H4La2Po (R-3m), Sb substituting for Po (Sb(Po)), substitution level 1/4 | BEEF-vdW (remark: doubtful: it includes the strain energy of another functional's geometry) | substitution energy 1.22 eV